formula & space group & case & theory & remark & result \\
\hline
V_N–F pair near the Al2O3/GaN(0001) heterointerface & - & 4.1 Å from the Al2O3/Ga-face GaN(0001) interface (interface 1), on the GaN side & HSE06 & one site in one model & net spin moment (charge state +2) 0.00 μB; length of the F atom's shortest bond, to Ga (charge state +2) 2.181 Å; intrinsic atomic orbital (IAO) charge of the F atom (charge state +2) -0.45 e \\
interstitial hydrogen in low-density amorphous InGaZnO4 (5.24 g/cm³) & - & 168-atom supercell, sample 2, EF at the CBM, referenced to ½H2 & HISS & a learned potential made the glass; not checked against measurements; includes a lasting rearrangement of the glass & formation energy at the most stable site (charge -1, as a hydroxyl beside two trapped electrons) -0.37 eV \\
pre-reaction complex of the gas-phase insertion MoOCl4 + SiHCl → MoO(SiHCl2)Cl3 & - & singlet state & ωB97X-D3(BJ) & - & Mo-Cl distance (bond that the reaction breaks) 2.51 Å; Mo-Cl Mayer bond order (bond that the reaction breaks) 0.59; Mo-Si distance (bond that the reaction forms) 3.15 Å; Mo-Si Mayer bond order (bond that the reaction forms) 0.29; Si-Cl distance (bond that the reaction forms) 2.20 Å; Si-Cl Mayer bond order (bond that the reaction forms) 0.80 \\
H_i in a-In-Ga-Sn-O (In:Ga:Sn = 1:1:1) & - & q = -1, O–H group with O–Sn = 2.20 Å, O–In = 2.41, 2.56 Å, H···O = 1.73 Å to the next O & r2SCAN & a learned potential made the glass; this method's wavenumbers just missed their lab check & harmonic O-H stretch wavenumber 3296 cm-1; O-H bond length 0.985 Å; Bader charge of H 0.59 e \\
monoclinic HfO2 & P21/c & vacancy of O next to a vacancy of O, on the O site with 4 Hf neighbours at a mean 2.20 Å and the O site with 3 Hf neighbours at a mean 2.08 Å, net spin 1 μB at charge +1 and 0 μB at charge 0 & DD-r²SCAN & - & mass-weighted displacement ΔQ between the charge states (+1/0) 2.97 amu^½ Å; largest displacement of an atom between the charge states (+1/0) 0.15 Å \\
amorphous In-Ga oxide (In:Ga = 2:1) & - & O atom (bonded to 3 In at 2.05 to 2.11 Å), defect-free, quenched sample 3 & LAK on r²SCAN geometries & such values missed their lab check; a learned potential made the glass & quadrupole coupling C_Q of ¹⁷O 4.46 MHz \\
RuAl & Pm-3m & dissolved Zr, rich limits set by the pure elements or spontaneous vacancies, ignoring other compounds & RPBE on r²SCAN geometries & the same calculation in r2SCAN missed its lab check; this route is in doubt & equilibrium activation energy of diffusion by Ru vacancies, from its most stable site (Ru-rich) 5.32 eV; equilibrium activation energy of diffusion by Al vacancies, from its most stable site (Ru-rich) 5.15 eV; equilibrium activation energy of diffusion by Ru vacancies, from its most stable site (Al-rich) 2.34 eV; equilibrium activation energy of diffusion by Al vacancies, from its most stable site (Al-rich) 7.25 eV \\
anatase O2Ti & I41/amd, No. 141 & Ge_Ti center, N↑ − N↓ equivalent to 1 μB at q = +1 and 0 μB at q = 0 & HISS & from an extrapolated curve; such values missed their lab check & relaxation energy (charge +1, from the geometry of charge 0) 1.55 eV; Huang Rhys factor (charge +1, from the geometry of charge 0) 34 \\
zinc-blende GaSb & F-43m & Gd on Ga's site, with the pure elements as reservoirs & HSE06 & an unsure finite-size correction; the guest's 4f shell is frozen; not checked against measurements & formation energy with Fermi level in mid gap 0.15 eV; most stable charge with Fermi level in mid gap 0.00 e; formation energy with Fermi level at valence band top (charge 0) 0.15 eV \\
the aqueous cleavage of the Si-C bond of SiF3-CH2OH (a cluster model of a low-k film, as made or after a plasma) by OH⁻ & - & 3 further explicit waters, etchant at 1 mol/L, an alternative to the lowest path found, associative path & LC-ωPBE-D3(BJ)/SMD//B3LYP-D4 & this method missed its lab check & Gibbs energy barrier at 25 °C (largest rise from the reactants or any minimum reached first) 141.2 kJ/mol \\
BP & F-43m & N on P's site at the B core of the 30° Shockley partial, Burgers vector 1/6⟨112⟩, line along ⟨110⟩, glide plane (111), core structure: glide set, with its core atoms paired along the line, one defect per 12.8 Å of line & dielectric-dependent r²SCAN hybrid on r²SCAN geometries & the same calculation in r2SCAN missed its lab check in Si & binding energy to the dislocation (positive if they attract, charge 0) 0.64 eV \\
Zn0.67Mg0.33O (wurtzite), In content 4.17% of cation sites, compensating cation vacancies 2.08% of cation sites & - & single-domain, fully relaxed Zn29Mg16In2O48 supercell, one special quasi-random structure & LDA & not checked against measurements; functionals disagree widely & piezoelectric constant e33 1.79 C/m² \\
Al–N bond cleavage in AlCl2(H2O)-NH2 (a cluster model of AlN) by HF in aqueous solution & - & extra explicit waters: 3, etchant: 1 M, path: new group binds to the metal first & r²SCAN-D4/SMD//B3LYP-D4 & this method missed its lab check; the change with temperature is unreliable; the metal has fewer neighbors than in many solids, so may react far more easily than its film; the metal may hold too few waters; ωB97M-V's barriers on metals are below measured ones & log10 of the Eyring rate per bond in s⁻¹ (80 °C, 1 mol/L of etchant) 4.3 \\
In-Ga-O in the amorphous phase (In:Ga at. ratio 1:1) & - & O atom (bonded to 2 In and 1 Ga; 3.64 Å from the defect) at interstitial H (charge +1; as a hydroxyl; nearest metals Ga at 2.4 Å, Ga at 2.5 Å, In at 2.6 Å, In at 2.6 Å and In at 2.7 Å) & r2SCAN & not checked against measurements; a learned potential made the glass; without the cell's charged background, about 0.2 eV higher per unit of positive charge; with the core hole its sign may differ & initial-state O 1s binding-energy shift (relative to its element's mean in the defect-free film) -0.26 eV; initial-state O 1s binding-energy shift (relative to the same atom without the defect) 0.04 eV \\
initially clean InP(110) after adsorption of 4.1 O atoms per nm² & - & removal of one surface atom as PO(g), surface area of 1.47 nm² per cell & RPBE//r²SCAN+rVV10 & not checked against measurements; a rebuilt layer, which a real surface needn't reach; an upper bound & removal energy (at the easiest site found, with any ligands taken from the surface) 3.75 eV \\
Si–Ge bond cleavage in Si(OH)3-Ge(SiH3)3 (a cluster model of SiGe) by HF in aqueous solution & - & with 3 extra explicit water molecules and 1 M etchant, via an associative route & ωB97M-V/SMD//B3LYP-D4 & this method missed its lab check; the change with temperature is unreliable; ωB97M-V's barriers for Ge and SiGe are far above those from measured etch rates & Gibbs energy barrier at 80 °C (largest rise from the reactants or any minimum reached first) 65.0 kJ/mol; log10 of the Eyring rate per bond in s⁻¹ (80 °C, 1 mol/L of etchant) 3.3 \\